| formula | symmetry | method | result | experiment |
|---|---|---|---|---|
| CaMnSi2O6 | C2/c | r²SCAN | density ρ 3.56 g/cc; energy relative to the most stable decomposition products -1 meV/atom; cohesive energy (E_coh) 6.11 eV/atom | density 3.52 g/cm³ (johannsenite) |
| NbFe6Ge6 | P6/mmm | r²SCAN | density ρ 8.11 g/cc; energy relative to the most stable decomposition products 9 meV/atom; cohesive energy (E_coh) 4.55 eV/atom; Fermi-level density of states 0.49 per eV per atom | - |
| BaHfN2 | P4/nmm | r²SCAN | density ρ 7.96 g/cc; energy relative to the most stable decomposition products -115 meV/atom | - |
| Cl₄Fe₂O | P1̄ | r²SCAN | density ρ 2.47 g/cc; energy relative to the most stable decomposition products 34 meV/atom; cohesive energy (E_coh) 3.68 eV/atom | - |
| F₅K₃MoSb | P1̄ | r2SCAN+U | density ρ 3.34 g/cc; energy relative to the most stable decomposition products 128 meV/atom | - |
| Ag₆Ca₂Zn₁₁ | R3̄m | r²SCAN | density ρ 7.44 g/cc; cohesive energy (E_coh) 2.16 eV/atom; Fermi-level density of states 0.33 per eV per atom | - |
| Cl₅FTcV | P1 | r2SCAN+U | density ρ 3.04 g/cc | - |
| Ca₂Hf₃O₁₃Ta₂ | P1 | r²SCAN | density ρ 8.31 g/cc; energy relative to the most stable decomposition products 93 meV/atom; cohesive energy (E_coh) 7.25 eV/atom | - |
| GeScTi₆ | P6̄m2 | r²SCAN | density ρ 4.85 g/cc; energy relative to the most stable decomposition products 211 meV/atom; cohesive energy (E_coh) 4.59 eV/atom; Fermi-level density of states 0.88 per eV per atom | - |
| U4ZrTi | Pmmm | GGA-PBE | density ρ 15.30 g/cc; energy relative to the most stable decomposition products 67 meV/atom; cohesive energy (E_coh) 6.07 eV/atom; Fermi-level density of states 2.09 per eV per atom | - |
| chalcopyrite AlGaP₂ | - | GGA-PBE | density ρ 3.15 g/cc; energy relative to the most stable decomposition products 3 meV/atom; cohesive energy (E_coh) 3.78 eV/atom | - |
| Na2Ni3RuO8 | P-1 | r2SCAN+U | density ρ 4.58 g/cc | - |
| NaGd2F7 | P21 | GGA-PBE | density ρ 5.63 g/cc; energy relative to the most stable decomposition products 14 meV/atom; cohesive energy (E_coh) 5.44 eV/atom | - |
| Mo₄O₁₃Sr₃ | I4/mmm | r²SCAN | density ρ 5.58 g/cc; energy relative to the most stable decomposition products 126 meV/atom; cohesive energy (E_coh) 5.78 eV/atom; Fermi-level density of states 0.17 per eV per atom | - |
| AuRbSe₂ | P4/mbm | r2SCAN+rVV10 | density ρ 6.34 g/cc; energy relative to the most stable decomposition products -55 meV/atom; cohesive energy (E_coh) 3.20 eV/atom | - |
| F₈HgPb | P4/mbm | r²SCAN | density ρ 6.26 g/cc; cohesive energy (E_coh) 2.58 eV/atom | - |